Si–O scission by 2 HF(aq) in the Si(OSiH3)F2-OSiH3 cluster representing SiO2, with 3 extra water molecules treated explicitly, 1 mol L⁻¹ preassembled etchant, via an associative pathway by ωB97M-V/SMD//B3LYP-D4 (remark: this method missed its lab check; the change with temperature is unreliable) => ΔG‡(80 °C, largest rise from reactants or any earlier minimum) 58.6 kJ/mol, log10(k_Eyring/s⁻¹) per bond at 80 °C with 1 mol/L pre-associated etchant 4.2
oxidative reaction between the HO2⁻ ion and the Ge–H bond of Ge(SiH3)2(OH)–H (model cluster for SiGe) in aqueous medium, multistep oxidation in 1 M etchant with 3 extra explicit solvent waters by ωB97M-V/SMD//B3LYP-D4 (remark: this method missed its lab check; the change with temperature is unreliable; probably too high, as this functional overestimates saddles with a long O-O bond; ωB97M-V's barriers for Ge and SiGe are far above those from measured etch rates) => ΔG‡(80 °C, largest rise from reactants or any earlier minimum) 125.5 kJ/mol, base-10 logarithm of the per-bond Eyring rate in s⁻¹ at 80 °C and an etchant concentration of 1 mol L⁻¹ -5.7
aqueous-phase attack of the NH2O⁻ ion that cleaves the Si–N bond of Si(NHSiH3)2F-NHSiH3 (a cluster representing silicon nitride), associative attack at 1 molar etchant, with 3 more water molecules included explicitly by ωB97M-V/SMD//B3LYP-D4 (remark: this method missed its lab check; the change with temperature is unreliable; ωB97M-V's Si-N barriers are far below those from measured etch rates) => ΔG‡(80 °C, largest rise from reactants or any earlier minimum) 58.9 kJ/mol, base-10 logarithm of the per-bond Eyring rate in s⁻¹ at 80 °C and an etchant concentration of 1 mol L⁻¹ 4.2
Si-O acid hydrolysis step in wet etching of Ti silicate with aqueous H3O⁺ (cluster model Si(OH)3-OTi(OH)3), associative attack at 1 molar etchant, with 3 more water molecules included explicitly by ωB97M-V/SMD//B3LYP-D4 (remark: this method missed its lab check; the change with temperature is unreliable; the metal has fewer neighbors than in many solids, so may react far more easily than its film; the metal may hold too few waters; forms with a further bridge, which can be much lower, were left out) => ΔG‡(80 °C, largest rise from reactants or any earlier minimum) 78.3 kJ/mol, base-10 logarithm of the per-bond Eyring rate in s⁻¹ at 80 °C and an etchant concentration of 1 mol L⁻¹ 1.3, ΔG‡(160 °C, largest rise from reactants or any earlier minimum) 96.9 kJ/mol, base-10 logarithm of the per-bond Eyring rate in s⁻¹ at 160 °C and an etchant concentration of 1 mol L⁻¹ 1.3
aqueous Si-O scission with the HF/H3O⁺ pair as the etchant (Si(OH)F2-OSi(OH)3 cluster for SiO2), with 3 extra water molecules treated explicitly, 1 mol L⁻¹ preassembled etchant, via an associative pathway by ωB97M-V/SMD//B3LYP-D4 (remark: this method missed its lab check; the change with temperature is unreliable) => ΔG‡(80 °C, largest rise from reactants or any earlier minimum) 47.5 kJ/mol, log10(k_Eyring/s⁻¹) per bond at 80 °C with 1 mol/L pre-associated etchant 5.8
low-k OSG hydrolysis in water with HF assisting (cluster Si(CH3)3-OSiH3, Si-O bond broken), microsolvated by 3 additional H2O, c(etchant) = 1 mol/L, direct path without an adduct by ωB97M-V/SMD//B3LYP-D4 (remark: this method missed its lab check; the change with temperature is unreliable) => ΔG‡(80 °C, largest rise from reactants or any earlier minimum) 118.9 kJ/mol, base-10 logarithm of the per-bond Eyring rate in s⁻¹ at 80 °C and an etchant concentration of 1 mol L⁻¹ -4.7
hydrolytic cleavage of the silicon–carbon bond in Si(OH)3-CH2SiH3 (a molecular model for SiC or SiCO) by H3O⁺ in aqueous acid, no further explicit waters, etchant at 1 mol/L, direct path with no adduct by ωB97M-V/SMD//B3LYP-D4 (remark: this method missed its lab check; the change with temperature is unreliable; with so few waters the separated reactants lie too high, so the etchant seems too reactive) => ΔG‡(80 °C, largest rise from reactants or any earlier minimum) 126.7 kJ/mol, base-10 logarithm of the per-bond Eyring rate in s⁻¹ at 80 °C and an etchant concentration of 1 mol L⁻¹ -5.9, ΔG‡(160 °C, largest rise from reactants or any earlier minimum) 136.6 kJ/mol, base-10 logarithm of the per-bond Eyring rate in s⁻¹ at 160 °C and an etchant concentration of 1 mol L⁻¹ -3.5
the aqueous cleavage of the Si-N bond of Si(NH2)3-NHSi(NH2)3 (a cluster model of silicon nitride) by HF2⁻, 3 further explicit waters, etchant at 1 mol/L, associative path by ωB97M-V/SMD//B3LYP-D4 (remark: this method missed its lab check; the change with temperature is unreliable; probably overstates the barrier, as another protonated group would leave first; ωB97M-V's Si-N barriers are far below those from measured etch rates) => ΔG‡(80 °C, largest rise from reactants or any earlier minimum) 56.7 kJ/mol, base-10 logarithm of the per-bond Eyring rate in s⁻¹ at 80 °C and an etchant concentration of 1 mol L⁻¹ 4.5